Calculated properties

r2SCAN-D4//ωB97X-D3(BJ) predicts that the reaction RuBr(CO)2(g) + e⁻ → Ru(CO)2⁺(g) + Br(g) + 2e⁻ (remark: not checked against measurements) has a thermochemical threshold energy at 0 K of 11.19 eV.
r2SCAN+rVV10 gives bulk cubic perovskite SrIrO3 (stress-free) (remark: not checked against measurements) a lattice constant a of 3.960 Å.
ωB97M-V//ωB97X-D3(BJ) predicts that gaseous Si(iBu)F (name: fluoro(isobutyl)silicon) (remark: not checked against measurements) has an adiabatic electron affinity of 0.35 eV.
a mean-field microkinetic model on RPBE//rev-vdW-DF2 (worse than guessing on published processes) gives thermal-mode ALD of WSi2, step 1 W(CH3)6, step 2 SiH2Cl2, on the Si-terminated tetragonal WSi2(112) growth surface (doses: 10 Pa for 2 s then 100 Pa for 10 s, with 5 s purges) (remark: this model missed its lab check; growth from the precursor alone may be false; the model has no sink for the precursor's carbon, so any that stays limits growth; some by-products' volatility is assumed; saturation is unsure, as dense layers rebuild the surface; no growth of WSi2; that may be false, as this functional puts deposition too far uphill) a net Si growth per cycle (100 °C) of 0.00 atoms/nm², a net W growth per cycle (100 °C) of 0.00 atoms/nm², a net Si growth per cycle (200 °C) of 0.00 atoms/nm², a net W growth per cycle (200 °C) of 0.00 atoms/nm², a net Si growth per cycle (300 °C) of 0.00 atoms/nm² and a net W growth per cycle (300 °C) of 0.00 atoms/nm².
LC-ωPBE-D3(BJ)/SMD//B3LYP-D4 predicts that the aqueous Si(OH)2F-OSiH3 + OH⁻ reaction (Si–O cleavage, SiO2 cluster model) (1 further explicit water, etchant at 1 mol/L, associative path) (remark: this method missed its lab check; with so few waters the separated reactants lie too high, so the etchant seems too reactive) has a Gibbs energy of the reactant complex relative to the separated reactants (25 °C) of -38.9 kJ/mol, a Gibbs energy of the first transition state relative to the separated reactants (Si-O forms and H transfer, 25 °C) of 11.1 kJ/mol, a Gibbs energy of the intermediate relative to the separated reactants (adduct, 25 °C) of -52.4 kJ/mol, a Gibbs energy of the second transition state relative to the separated reactants (Si-O breaks, 25 °C) of -11.8 kJ/mol and a Gibbs energy of the product complex relative to the separated reactants (25 °C) of -36.5 kJ/mol.
r2SCAN on r2SCAN+rVV10 geometries gives a free-standing (100) film of 2 cation layers cut from non-polar orthorhombic (Pbcn) HfO2 (indexed on a 4.9 × 5.7 × 5.2 Å cell, bare) (remark: not checked against measurements; the film left that phase as it relaxed, and what it became depends on the search) an excess energy per surface area (mean of both faces, relative to the crystal) of 1.404 J/m², an energy relative to the bulk monoclinic (P21/c) phase of 1394.6 meV per cation and a magnitude of the difference between its faces' vacuum levels of 0.00 eV.
r2SCAN+rVV10 predicts that a surface Ir atom (bonded to 9 Ir, and to C of the adsorbate; 0.1 Å above the adsorbate-free surface's top heavy atom; one of 2 alike) beside intact adsorbed RuCp2 on bare (111)-oriented iridium surface (coverage 0.98 per nm²) (remark: partly dissociated, with a bond stretched by over 18%; at best metastable, as a reacted form is lower) has a shortest bond length Ir-Ir of 2.67 Å, a longest bond length Ir-Ir of 2.81 Å and a bond length Ir-C (to the adsorbate) of 2.10 Å.
RPBE//rev-vdW-DF2 gives the reaction Ti(N(CH3)2)4* + H* → Ti(N(CH3)2)3* + HN(CH3)2* on Al-terminated Al3Ti(110) (remark: only an estimate, as no saddle converged) an activation barrier from the separately adsorbed reactants of 0.66 eV.
DFT (r2SCAN) predicts that an O atom (bonded to 1 In, 1 Ga and 2 Zn at 1.89 to 2.34 Å) in InGaZnO4 (amorphous) (defect-free, quenched sample 2) (remark: such values missed their lab check; a learned potential made the glass) has a quadrupole coupling C_Q of ¹⁷O of 3.68 MHz and a field-gradient asymmetry η of 0.22.
ωB97M-V//ωB97X-D3(BJ) predicts that the gas-phase dissociation AlH3(NCMe)⁺ → AlH3 + MeCN⁺ (NCMe: acetonitrile) (remark: not checked against measurements) has a dissociation energy at 0 K of 4.23 eV.
r2SCAN+rVV10 gives the removal of one surface atom as SiF(g) on initially bare Si0.5Ge0.5(100), with buckled dimers (p(2×2)), after adsorbing 3.3 F per nm² (1.23 nm² cell) (remark: not checked against measurements; an upper bound; one random arrangement of the alloy) a removal energy (at the easiest site found, with any ligands taken from the surface) of 4.83 eV.
r2SCAN+rVV10 gives the reaction Si-O + HF → Si-F + H-O of one molecule with one Si-O bond in H-free a-SiO_xC_y with 9 at.% C (cell composition Si42C10O64) (at one 1.68 Å bond picked for a low product, with the attacked Si bonded to 3 O and 1 C, and the leaving O to 2 Si at an angle of 125° to the bond) (remark: the glass is a bond-switching model) a theoretical gap of the cell at Γ (before the molecule comes) of 5.45 eV, a theoretical gap of the cell at Γ (with the molecule beside it, before it reacts) of 5.37 eV, a theoretical gap of the cell at Γ (at the transition state) of 5.45 eV and a theoretical gap of the cell at Γ (in the product) of 5.68 eV.
r2SCAN+rVV10 gives Sr-doped tetragonal (P42/nmc) HfO2 with Sr on 3.12% of cation sites and compensating vacancies on 1.56% of O sites (stress-free, one quasi-random Hf31SrO63 cell) (remark: the tetragonal cell is distorted, and is tetragonal only on average) a volume per cation site of 33.41 Å³.
HSE06-D3(BJ)//r2SCAN+rVV10 gives the ligand transfer F* + Zn(C2H5)2 → C2H5* + ZnF(C2H5), which hands C2H5 to a top Zn atom (originally bonded to 4 F and 1 O) on fluorinated w-ZnO(10-10) (11.9 F/nm²) (1.34 nm² cell) (remark: not checked against measurements; its electronic state is in doubt; the surface is metastable, as it has a lower form) an adsorption energy before reaction (negative if bound) of -0.61 eV.
HSE06 on r2SCAN geometries predicts that an In atom (bonded to 6 O; 3.11 Å from the defect) at interstitial H (charge -1; as H on metal; nearest metals In at 1.8 Å, Ga at 2.2 Å, Ga at 2.7 Å, Zn at 3.1 Å and In at 3.1 Å) in amorphous In-Ga-Zn-O (In:Ga:Zn = 1:2:1) (remark: such values missed their lab check, which had only other elements; a learned potential made the glass; usually not the lowest form at this charge) has a quadrupole coupling C_Q of ¹¹⁵In of -182 MHz.
r2SCAN-D4//ωB97X-D3(BJ) gives the electron-induced cleavage of a free FeCl2(CO)3 molecule into neutral FeCl2(CO)2, the CO⁺ fragment ion and 2 outgoing electrons (remark: not checked against measurements; a ground state's spin is unsure) a thermochemical threshold energy at 0 K of 13.96 eV.
B2GP-PLYP-D3(BJ)//ωB97X-D3(BJ) predicts that the gas-phase dissociative electron attachment e⁻ + MoCp2(OH)2 → MoCp(OH)2 + Cp⁻ (remark: not checked against measurements; a ground state's spin is unsure) has a thermochemical threshold energy at 0 K of 1.00 eV.
rev-vdW-DF2 gives the reaction Ru(CH2CHCHCH2)(PhEt)(g) + 32 O3(g) → Ru(s) + 12 CO2(g) + 32 O2(g) + 8 H2O(g) (PhEt: ethylbenzene) (remark: this method missed its lab check, putting depositions too far uphill) an electronic reaction energy of -108.89 eV, a reaction free energy with each gas at 1 bar (200 °C) of -121.50 eV, a reaction free energy with each gas at 1 bar (300 °C) of -124.24 eV and a reaction free energy with each gas at 1 bar (400 °C) of -126.92 eV.
transition-state theory on r2SCAN+rVV10 predicts that the reaction Si-N + H2O → Si-OH + H-N of one molecule with one Si-N bond in amorphous phase of Si4O5N2 (at one 1.75 Å bond picked for a low transition state, with the attacked Si bonded to 2 O and 2 N, and the leaving N to 3 Si at angles of 115° and 129° to the bond) (remark: not checked against measurements; a learned potential made the glass; the attacked bond doesn't fully break; no tunnelling or back reaction) has a log10 of the prefactor in s⁻¹ (including the zero-point term, 900 °C) of 13.0.
PBE0-D3(BJ)//ωB97X-D3(BJ) gives gaseous SbHCl2 (name: dichlorohydridoantimony) (remark: not checked against measurements) a vertical ionization energy of 10.02 eV, an adiabatic ionization energy (the cation is rearranged) of 9.08 eV, a vertical electron affinity of 0.34 eV, an adiabatic electron affinity of 1.83 eV and an anion vertical detachment energy of 3.50 eV.
r2SCAN+rVV10 gives perovskite SrTiO3 with 4 Ca for Sr in 8 formula units (one quasi-random cell, stress-free, space group Pmm2) (remark: not checked against measurements) a share of O in the valence band edge of 0.98 and a share of Ti in the conduction band edge of 0.94.
RPBE on rescaled rev-vdW-DF2 geometries gives the Al-terminated RuAl(100) surface with one Al atom at 5.8 Å depth replaced by Ru (remark: the same calculation in rev-vdW-DF2 missed its lab check on pure metals; magnetic, but relaxed without spin) a substitution energy (Ru taken from solid Ru, Al returned to solid Al) of 2.20 eV.
ωB97M-V/SMD//B3LYP-D4 with 12 explicit outer waters predicts that the [NbO(O2)(OH)2(H2O)2]⁻ anion in water (pentagonal bipyramidal, singlet, ligand bound by 2 O; ligand, in any protonation state: peroxide) has a total intrinsic atomic orbital charge on the outer waters of -0.28 e.
harmonic transition-state theory on RPBE//rev-vdW-DF2 gives the reaction SiI2N(CH3)2* → N(CH3)2* + SiI2* on Si-terminated tetragonal MoSi2(112) (remark: a pose with a barely broken bond is lower) a log10 of the backward rate constant in s⁻¹ (300 °C, per site at unit coverages) of 7.2.
r2SCAN+rVV10 gives the reaction HfCp(OMe)3 → HfC8H12O3* + H* + H* (in which further bonds part too; HfCp(OMe)3 = (cyclopentadienyl)trimethoxohafnium) on W (110), bare (1.13 nm² cell) a C-H distance at the transition state (a bond that the reaction breaks) of 1.32 Å, a lower bound on the transition state's imaginary frequency of 334 cm-1 and a zero-point correction to the transition-state energy (relative to the separated reactants) of -0.24 eV.
HSE06+rVV10 on r2SCAN+rVV10 geometries gives V adatom on free-standing graphene with a tetravacancy (one C and its three nearest neighbours removed) (remark: the same calculation in r2SCAN+rVV10 missed its lab check) a binding energy (at its deepest site, against the free atom, positive if bound) of 4.18 eV and an energy relative to an adatom on the pristine sheet (at its deepest site) of -3.42 eV.
DD-PBE0 on HSE06 geometries predicts that a vacancy of O next to a vacancy of O in monoclinic ZrO2 in P21/c (charge -1, spin 1/2, on the O site with 4 Zr at a mean 2.21 Å and the O site with 4 Zr at a mean 2.21 Å, about Ci symmetry, nucleus: Zr with 7 O at 2.03 to 2.29 Å, 3.93 Å from the atom with the most spin, mean of 2 alike) (remark: hardly checked against measurements for such a metal; much of the isotropic part may be the PAW potential's error; the isotropic part is numerically unsure by about 3 MHz; the orbital term is left out, and may be large; the isotropic part lacks core polarization) has an isotropic ⁹¹Zr hyperfine coupling a of -2.56 MHz.
optB88-vdW//rev-vdW-DF2 predicts that the splitting of surface-bound Al(CH3CH(CH2)CH3)2(Me-amd) into the adsorbates Al(CH3CH(CH2)CH3)2 and Me-amd on IrAl(110) terminated by a mixed Al–Ir layer (Me-amd: N,N'-dimethylacetamidinate) (remark: this method puts whole depositions too far uphill) has a reaction energy (each species adsorbed separately) of -0.06 eV.
r2SCAN+rVV10 predicts that the layered Ruddlesden-Popper perovskite Ba3Zr2O7 (stress-free) (remark: not checked against measurements) has an energy relative to 2 perovskite BaZrO3 + 1 rock-salt BaO of -173.9 meV per formula unit.
rev-vdW-DF2 gives substitutional CH on the S site in freestanding single-layer 1T-HfS2 (remark: a carrier spreads over the cell; one charge is never the lowest in HSE06 (negative U); such values missed their lab check) a transition level above valence band (+1/0) of 0.24 eV, a transition level below conduction band (+1/0) of 0.98 eV and a transition level relative to the vacuum level (+1/0) of -6.28 eV.
RPBE gives the Mn-doped Σ27(115)[1-10] STGB in fcc Cu (one solute atom per 1.00 nm²) (remark: the same calculation in r2SCAN missed its lab check) a segregation energy from a substitutional site in bulk Cu (negative if bound) (most stable site) of -0.19 eV.
r2SCAN+rVV10 predicts that atomic F adsorbed on Pt(111), with a quarter layer of O in fcc hollows (2×2) (coverage 0.94 per nm²) (remark: the program warned about an electronic state) has a net Bader charge on the adsorbate of -0.57 e, a work function change on adsorption of 0.42 eV and a magnitude of the adsorbate's Hirshfeld spin moment of 0.00 μB.